First-principles data

| Compound | System | Functional | Entropy change at 298 K and 1 bar from the separated reactants to the singlet activated complex of step 1 of 2 [J/(mol K)] | ZPE(TS) − ΣZPE(separated reactants) for step 1 of 2 on the singlet path [kJ/mol] |
|---|---|---|---|---|
| the gas-phase protolysis Ru(dmpd)2 + HI → Ru(dmpd)I + Hdmpd | Hdmpd: 2,4-dimethyl-1,3-pentadiene, dmpd: 2,4-dimethylpentadienyl | ωB97X-D3(BJ) | -150.5 | 4.5 |